Computed values

## ordered HgSe0.75S0.25 (Amm2)
HSE results
formation energy: -0.25 eV per atom

## CaInAuAl (Cmc21)
rev-vdW-DF2 results
remark: doubtful: it includes the strain energy of another functional's geometry
formation energy: -0.57 eV per atom